Crystal; Functional; Remark; n-type barrier height [eV]; p-type barrier height [eV]
Fm-3m DyH2(110) on P63mc GaN(11-20), fit 3; r2SCAN+rVV10 with HSE06 band edges; "this method failed a lab check: a barrier's change between two metals on one substrate; 4f levels left out"; 0.752; 2.45
trigonal CaCd₂Sb₂(0001) with a tetragonal FePt(101) overlayer; r2SCAN+rVV10 with HSE06 band edges; this method failed a lab check: a barrier's change between two metals on one substrate; 0.233; 0.347
cubic ZnS(111)B with a hexagonal V₂AlC(0001) overlayer, fit 2; r2SCAN+rVV10 with HSE06 band edges; this method failed a lab check: a barrier's change between two metals on one substrate; 1.23; 2.17
hexagonal MgTe(10-10) with a hexagonal WB₂(0001) overlayer, fit 3; r2SCAN+rVV10 with HSE06 band edges; this method failed a lab check: a barrier's change between two metals on one substrate; 1.45; 1.66